Computed values

[DFT-PBEsol] Al6P2AsSb3 in P3m1 (remark: doubtful: the gap is so narrow that the bands may be inverted): hole mass (harmonic mean over directions) = 0.267 m_e
[SCAN+rVV10] HHgCl3 in P-1 (remark: doubtful): hole mass (harmonic mean over directions) = 1.667 m_e
[GLLB-SC] Mg3BN3 in P4/mmm (remark: doubtful): hole mass (harmonic mean over directions) = 1.127 m_e
[AM05] Li2TaNbO6 in Amm2: hole mass (harmonic mean over directions) = 3.230 m_e
[MS-B86bl] LiNbRhIn in F-43m: hole mass (harmonic mean over directions) = 0.312 m_e
[DFT (r2SCAN)] KBa2AgBr6 in R3 (remark: doubtful): hole mass (harmonic mean over directions) = 5.077 m_e
[BEEF-vdW] Mg3Zn3S4Se2 in P4mm: hole mass (harmonic mean over directions) = 0.608 m_e
[DFT (r2SCAN)] PbZnSe2 in Cm: hole mass (harmonic mean over directions) = 0.446 m_e
[DFT-PBEsol] Al2S2Se in Cc: hole mass (harmonic mean over directions) = 1.450 m_e, shear modulus (Hill average) = 21.64 GPa, Young's modulus (Hill average) = 52.68 GPa, Poisson's ratio (Hill average) = 0.217, longitudinal speed of sound in a polycrystal = 4.548 km/s
[DFT (r2SCAN)] KLiBe2P2 in P-3m1: hole mass (harmonic mean over directions) = 0.437 m_e
[r2SCAN+D3(BJ)] CdZn4SSe4 in I-4m2: hole mass (harmonic mean over directions) = 0.313 m_e
[DFT (LDA)] YAgSe2 in P-3m1: hole mass (harmonic mean over directions) = 0.262 m_e
[r2SCAN+D4] Rb2Na2ThO4 in C2/m (remark: doubtful): hole mass (harmonic mean over directions) = 4.815 m_e
[DFT-PBEsol] Zn4SSe2Te in Amm2: hole mass (harmonic mean over directions) = 0.216 m_e, shear modulus (Hill average) = 28.21 GPa, Young's modulus (Hill average) = 73.55 GPa, Poisson's ratio (Hill average) = 0.304, longitudinal speed of sound in a polycrystal = 4.366 km/s
[DFT (r2SCAN)] Ca2Zn3S4Se in I-4m2 (remark: doubtful): hole mass (harmonic mean over directions) = 1.570 m_e
[DFT-PBEsol] GaAl3As3Sb in Pmm2: hole mass (harmonic mean over directions) = 0.174 m_e, shear modulus (Hill average) = 36.68 GPa, Young's modulus (Hill average) = 92.82 GPa, Poisson's ratio (Hill average) = 0.265, Vickers hardness (empirical estimate) = 5.539 GPa
[AK13] K3Ag2AuF6 in C2/m (remark: doubtful): hole mass (harmonic mean over directions) = 8.283 m_e
[TASK] Ag2AlBTe2Se2 in C2 (remark: doubtful): hole mass (harmonic mean over directions) = 0.736 m_e
[DFT-PBEsol] Ag3InAl2Se6 in I-4: hole mass (harmonic mean over directions) = 0.250 m_e
[mBEEF] MgSc2ZrN4 in I-42m: hole mass (harmonic mean over directions) = 1.950 m_e
[hybrid DFT (HSE06)] In4Al3Sb6As in R3m (remark: doubtful: the gap is so narrow that the bands may be inverted): hole mass (harmonic mean over directions) = 0.125 m_e
[DFT-PBEsol] Mg4SiGeO8 in F-43m: hole mass (harmonic mean over directions) = 2.102 m_e, shear modulus (Hill average) = 109.3 GPa, Young's modulus (Hill average) = 271.7 GPa, highest zone-centre vibration of the computed cell = 779.8 cm⁻¹, energy of mixing from Mg2SiO4 and Mg2GeO4 in the Fd-3m structure = 4.270 meV/atom, Poisson's ratio (Hill average) = 0.243
[DFT (r2SCAN)] K5NaO2Po in P4/mmm (remark: doubtful): hole mass (harmonic mean over directions) = 2.771 m_e
[DFT (r2SCAN)] Cs3KAu4 in Pm-3m: hole mass (harmonic mean over directions) = 0.533 m_e